Calculated properties

Formula	Case	Method	Remark	Stable charge across the gap of amorphous InGaZnO4 [e]
Al vacancy decorated with 2 H atoms near the amorphous Al$_2$O$_3$/amorphous InGaZnO$_4$ interface	1.8 Å from interface 1 on the amorphous Al$_2$O$_3$ side	TASK	one site in one model; shallow levels aren't counted	-1